compound  space group  case  theory  remark  defect formation energy [eV]
Sn4GeSi9  Cm, #8  point defect O(i)[0], 42-atom cell, from the pure elements  DFT-LDA  doubtful: it includes the strain energy of another functional's geometry  -3.12